Simulation summary

Compound & Space group & Theory & Lowest q = 0 optical phonon frequency ν$_{opt}$ (minus sign if imaginary) [cm⁻¹] \\
\hline
KAlSi & P6$_{3}$/mmc & PBEsol & 67.72 \\
Ca$_{4}$Bi$_{6}$O$_{13}$ & Amm2 & r²SCAN & 44.15 \\